Computed values

| compound | symmetry | system | method | E_vac − E_VBM [eV] | expt. |
|---|---|---|---|---|---|
| galena (lead sulfide) | - | (210) slab, terminated by half a layer of PbS over PbS, from the bulk band edges | HSE06 | 4.4 | PbS (Fm-3m): ionisation energy = 5 eV (photoemission threshold) |
| orthorhombic Mg2(BO3)F | Pnma | (110) slab, terminated by half a layer of O over B, from the bulk band edges | r2SCAN | 6.4 | - |
| MgAl2SiN4 | I-42m | (101) surface, ending in half a plane of Mg over N, from the bulk band edges | HSE06 | 6.2 | - |
| ZnInGaO4 | Cmcm | (110) surface, ending in ZnGa over O, from the bulk band edges | HSE06 | 7.3 | - |
| cubic ScRhTe | F-43m | (110) slab, terminated by ScRhTe over ScRhTe, from the bulk band edges | r2SCAN | 3.6 | - |
| ThRhSb | F-43m | (111) surface, ending in Th over Rh, from the bulk band edges | r²SCAN+rVV10 | 3.0 | - |
| double perovskite bismuth nickel manganese oxide | P2_1/c | (010) slab, terminated by O over O and Bi, from the bulk band edges | HSE06 | 6.1 | - |
| wurtzstannite Cu2HgGeS4 | - | (110) slab, terminated by HgS over CuS, from the bulk band edges | HSE06 | 5.5 | - |
| orthorhombic SrGaH5 | Pnma | (001) slab, terminated by Sr over 2 H, from the bulk band edges | HSE06 | 5.1 | - |
| InOF | Fddd | (011) surface, ending in half a plane of F over O, from the bulk band edges | HSE06 | 7.9 | - |
| orthorhombic Ba3MgGeN4 | Pnna | (011) slab, terminated by Ge over BaN, from the bulk band edges | r2SCAN | 3.2 | - |
| orthorhombic Na2MgCl4 | Pbam | (010) slab, terminated by Cl over Mg, from the bulk band edges | HSE06 | 8.4 | - |